DFT results

gas-phase dissociation InCl2(iPr-amd) → InCl2 + iPr-amd, iPr-amd: N,N'-diisopropylacetamidinato by r2SCAN-D4//ωB97X-D3(BJ) (remark: not checked against measurements) -> 0 K bond dissociation energy 3.42 eV